## LuInV2O8 (I-4)
r2SCAN meta-GGA results
static k value: 18

## SrCd2Ga2 (I4/mmm)
r2SCAN meta-GGA results
density of electronic states g(E) within roughly 0.2 eV on either side of the Fermi level: 0.350 states/eV per atom
Drude plasma energy ħω_p averaged over directions: 5.627 eV
ω_p (basal plane): 5.076 eV
unscreened plasma frequency along c: 6.593 eV
directionally averaged resistivity–mean free path product: 14.99 10⁻¹⁶ Ω m²
ρλ figure of merit for basal-plane transport: 17.82 10⁻¹⁶ Ω m²

## Hg7S3Te4 (Imm2, orthorhombic)
Stillinger-Weber (force field) results
bulk modulus: 51 GPa

## SrCu2P (I-4m2, tetragonal)
r2SCAN+rVV10 results
calculated E_gap: 0.0 eV

## Ag2CdGeS2Se2 (Fmm2, orthorhombic)
r2SCANh results
calculated E_gap: 1.1 eV

## LaYCo (Immm, orthorhombic)
PET-OMat-S (machine-learned potential) results
V/N: 26 Å^3/atom

## Sc2FeRuIn2 (Amm2), +1.2% uniaxial strain along [100]
r2SCAN meta-GGA results
energy relative to the unstrained structure: 1.300 meV per atom
σ (uniaxial, tension positive): 1.964 GPa

## tetragonal ZrOS (P4/nmm, tetragonal)
MN15 results
calculated E_gap: 3.3 eV

## Zn2InN (P63/mmc, hexagonal)
HSE06 hybrid DFT results
calculated E_gap: 0.0 eV

## Ir3WO8 (Immm, orthorhombic)
SevenNet-l3i5 (machine-learned potential) results
remark: without LO-TO splitting
highest Γ-point phonon frequency: 694 cm-1

## VPd2 (Cmcm, orthorhombic)
BLYP results
density of electronic states g(E) within roughly 0.2 eV on either side of the Fermi level: 0.743 states/eV per atom
DOS spin polarization near E_F: -2.97 %
maximum spin magnetic moment on a single atom: 0.640 μB

## HfTiSe2Te2 (Pm, monoclinic), +1% (100) biaxial strain
rVV10 results
density of electronic states g(E) within roughly 0.2 eV on either side of the Fermi level: 0.361 states/eV per atom
energy relative to the unstrained structure: 1.479 meV per atom
direction-averaged in-plane stress σ_ip (positive for tension): 0.953 GPa

## KLiPtF6 (P312, trigonal)
HSE06 hybrid DFT results
calculated E_g (direct): 5.029 eV

## MgAgGaSe2S (P1, triclinic)
HSE06 hybrid DFT results
calculated E_gap: 1.6 eV

## beta-PbO
HSE06+BSE results
RI at 589 nm (incl. excitons): 2.937
experiment: refractive index 2.51 (massicot, at 589 nm)

## MnAlSn (Pnma, orthorhombic)
HSE06 hybrid DFT results
remark: doubtful: the k-points may have missed a band edge, or a crossing of bands
calculated E_gap: 1.8 eV

## HgZnSe2 (I-42d, tetragonal)
Stillinger-Weber (force field) results
V/N: 25 Å^3/atom

## Mo3IrRhAl3 (P3m1, trigonal)
PET-OMAD-S (machine-learned potential) results
elastic stiffness coefficient c44: 66.88 GPa
Poisson's ratio (Voigt–Reuss–Hill average): 0.330
aggregate compressional wave velocity V_P: 5.814 km s⁻¹
polycrystalline shear wave velocity: 2.927 km s⁻¹
Debye temperature (elastic): 392.8 K

## W5Ag (Cmmm, orthorhombic), -1% (001) biaxial strain
HSE06 hybrid DFT results
lowest zone-centre optic mode frequency (negative when imaginary): 76.00 cm-1

## SiGe7 (P-4m2, tetragonal), -3% strain along the [110] axis, no transverse cell relaxation
DFT (PBEsol) results
energy relative to the unstrained structure: 7.931 meV per atom
σ (uniaxial, tension positive): -3.826 GPa

## α′-CoFe, -2% (111) biaxial strain
PBEsol+DMFT results
maximum PM-phase persistent d-shell moment: 2.341 μB
maximum instantaneous local moment of a d shell: 2.634 μB

## YScCTe (P63mc, hexagonal)
HSE06 hybrid DFT results
V/N: 20 Å^3/atom

## Cu3C (P6322, hexagonal)
r2SCAN meta-GGA results
density of electronic states g(E) within roughly 0.2 eV on either side of the Fermi level: 0.643 states/eV per atom

## Nb3VNi4 (I4mm, tetragonal)
PET-OMat-S (machine-learned potential) results
modulus of rigidity (Hill average): 47.14 GPa
modulus of elasticity (Hill average): 130.1 GPa
highest phonon frequency at q = 0 for the cell used in the calculation: 258.5 cm-1
mixing energy relative to NbNi and VNi in the P4/nmm structure: 21.61 meV per atom
Poisson's ratio (Voigt–Reuss–Hill average): 0.380
aggregate compressional wave velocity V_P: 5.412 km s⁻¹